{"formula": "Ti-Mn-Pd compound TiMnPd6", "sg": "P4/mmm", "case": "neutral titanium vacancy, 32-atom cell, from the pure elements", "xc": "PBEsol", "formation energy [eV]": 4.29}
{"formula": "alpha-caesium antimony chloride", "sg": "P-3m1", "case": "substitutional mercury impurity at the antimony site, 1 in 4", "xc": "r2SCAN", "lattice constant a [Å]": 7.553, "lattice constant c [Å]": 9.270, "mean distance from the doped site to its 6 nearest neighbours [Å]": 2.737, "change in volume per atom [%]": -2.629}
{"formula": "scandium tantalum carbide (ScTaC2)", "sg": "Pmmn", "xc": "r2SCAN", "density of states within about 0.4 eV of the Fermi level [states/eV per atom]": 0.135}
{"formula": "Cd3ZnHgSeTe4", "sg": "Pm", "xc": "GW (G0W0@PBEsol)", "calculated band gap [eV]": 0.76}
{"formula": "Li2ZnSiS2Te2", "sg": "C2", "xc": "PET-MAD-S 1.6+D3(BJ) (machine-learned potential)", "formation energy [eV/atom]": -0.91}
{"formula": "stishovite (silicon dioxide)", "case": "(001) slab, 9.4 Å film", "xc": "r2SCAN", "electron affinity [eV]": 3.65, "observed": "SiO2 (phase not stated): electron affinity 0.9 eV"}
{"formula": "Ca-Ag-Al compound CaAg2Al2", "sg": "P4/nmm", "xc": "HISS", "density of states within about 0.4 eV of the Fermi level [states/eV per atom]": 0.406}
{"formula": "Sc2ZrPd3", "sg": "P4/mmm", "case": "(110) surface, 4.6 Å film", "xc": "PBEsol", "density of states within about 0.2 eV of the Fermi level [states/eV per atom]": 0.936}
{"formula": "BaNb2O6 (barium metaniobate)", "sg": "Pbam", "xc": "r2SCAN", "mean electron effective mass [m_e]": 1.01}
{"formula": "V-Ir compound V5Ir", "sg": "Cmmm", "xc": "HSEsol", "density of states within about 0.2 eV of the Fermi level [states/eV per atom]": 0.549}
{"formula": "Zr-Ta-Nb compound ZrTa8Nb2", "sg": "C2/m", "xc": "HSE06", "calculated band gap [eV]": 0.00}
{"formula": "radium gallium arsenide (RaGaAs)", "sg": "P3m1", "case": "(11-20) slab, 8.7 Å film", "xc": "HISS", "calculated smallest direct gap [eV]": 1.059}
{"formula": "Y-Cu-Zn compound Y3CuZn2", "sg": "P4/mmm", "case": "(101) slab, 13.2 Å film", "xc": "HSE12", "remark": "doubtful: it includes the strain energy of another functional's geometry", "surface energy [J/m2]": 1.39}
{"formula": "fluorite-type CoSi2", "sg": "Fm-3m", "xc": "r2SCAN", "bulk modulus [GPa]": 200, "observed": "CoSi2 (Fm-3m): bulk modulus 158 GPa (298 K, 660 Å film on Si(100), from fitted C11 and C12, Brillouin scattering)"}
{"formula": "CrNbCN (11-20) surface", "sg": "R3m", "case": "4.6 Å film", "xc": "r2SCAN", "density of states within about 0.2 eV of the Fermi level [states/eV per atom]": 0.434, "spin polarisation near the Fermi level [%]": 36.50, "largest spin moment on one atom [μB]": 2.853}
{"formula": "Ca3Bi3As2PSe2S", "sg": "P1", "xc": "PBEsol", "remark": "doubtful", "static dielectric constant": 33.0}
{"formula": "In4P3As", "sg": "Pmm2", "case": "neutral In vacancy (next to 2 As and 2 P), 32-atom cell", "xc": "r2SCAN", "mean outward shift of the defect site's first shell of neighbours [Å]": -0.262, "largest shift of a host atom [Å]": 0.372}
{"formula": "NbW2Pt2Si6", "sg": "Cm", "xc": "HSE06", "calculated band gap [eV]": 0.00}
{"formula": "Zn6SeTe5", "sg": "Cm", "case": "substitutional gold impurity at the zinc site (site 3 of 6), 1 in 18", "xc": "r2SCAN", "lattice constant a [Å]": 15.89, "lattice constant b [Å]": 4.243, "lattice constant c [Å]": 10.22, "mean distance from the doped site to its 4 nearest neighbours [Å]": 2.679, "change in volume per atom [%]": 0.231}
{"formula": "La3Bi2S", "sg": "P-3m1", "xc": "HISS", "calculated band gap [eV]": 0.00}
{"formula": "Rh2CoSe6", "sg": "C2/m", "xc": "HISS", "calculated band gap [eV]": 0.00}
{"formula": "Li5PS4Cl2", "sg": "Amm2", "case": "substitutional bismuth impurity at the sulfur site (4-fold site), 6.25% Bi", "xc": "HSE06", "remark": "doubtful: the cells may be in different spin or electronic states, so their differences needn't come from the stated change", "calculated widest gap near the Fermi level [eV]": 1.134}
{"formula": "Ca3Zn2Ga", "sg": "P-3m1", "xc": "PBEsol", "remark": "without LO-TO splitting", "highest zone-center phonon frequency [cm-1]": 196}
{"formula": "CaMgP2Se6", "sg": "R3", "xc": "HSE06+D3", "volume [Å³/atom]": 26.0}